Calculated properties

At the r2SCAN+rVV10//rev-vdW-DF2 level, the elementary step HCHO* ⟶ HCO* + H* on a Ru(0001) surface precovered with 2,3-dimethylbutadiene at 1.3 nm⁻² (1.59 nm² cell, dmbd: 2,3-dimethylbutadiene) (remark: the same calculation in rev-vdW-DF2 missed its lab check on clean surfaces' barriers; any barrier to entering the layer is left out) shows an Ea,app (from the gas-phase reactant) of -1.55 eV.
At the optB88-vdW//rev-vdW-DF2 level, the dissociation of adsorbed CH3CH2OH into adsorbed CH3CH2O and H on O-precovered Mo(110) (10.7 O atoms per nm²) (simulation cell of 1.12 nm² in the surface plane) (remark: the same calculation in rev-vdW-DF2 missed its lab check on clean surfaces' barriers; the layer has a lower arrangement that the search missed; any barrier to entering the layer is left out) shows an Ea,app (from the gas-phase reactant) of -0.50 eV.